Simulation summary

With BEEF-vdW, we obtain for indium titanium tin oxide (In3TiSn2O6) (C2/m, No. 12) (C2/m-ordered, unlike-pair fraction 56%) (remark: doubtful: it includes the strain energy of another functional's geometry) an energy relative to the C2/m order with 67% unlike pairs of -16.60 meV/atom.
With DFT-PBEsol, we obtain for the V-Ta compound V3Ta5 (P4/mmm, No. 123) ((001) plane strained biaxially by -1%) (remark: doubtful) an energy relative to the unstrained cell of 3.207 meV/atom.
With rev-vdW-DF2, we obtain for SbSnTe3 (R-3, No. 148) a volume of 34.4 Å³/atom.
Calculations on ordered W0.75Mo0.25O3 (I4mm, No. 107) ((110) plane strained biaxially by +2%) with DFT-HSE06 yield a computed smallest direct gap of 1.440 eV, an energy relative to the unstrained cell of 6.714 meV/atom and a mean in-plane stress, positive in tension of 4.008 GPa.
Calculations on the Fe-Pt-Ni compound Fe5PtNi6 (Immm, No. 71) with SevenNet-l3i5 (machine-learned potential) yield a shear modulus (Hill average) of 62.67 GPa, a Young's modulus (Hill average) of 169.4 GPa, a Poisson's ratio (Hill average) of 0.352, a longitudinal speed of sound in a polycrystal of 5.262 km/s, a transverse speed of sound in a polycrystal of 2.517 km/s and an elastic Debye temperature of 372.7 K.
Calculations on calcium indium sulfide (CaIn2S4) (I422, No. 97) with evGW0@r²SCAN yield a computed band gap of 3.61 eV. As measured, CaIn2S4 (Fd-3m) has an optical gap of 2.03 eV (powder, direct, hydrothermal microspheres, UV-Vis DRS Tauc plot).
With DFT-r2SCAN, we obtain for the Zr-V-Au compound Zr3VAu2 (Cm, No. 8) a density of states within about 0.2 eV of the Fermi level of 0.868 states/eV per atom.
Calculations on N2Si (Pa-3, No. 205) with DFT-PBEsol yield a mean electron mass of 0.64 m_e.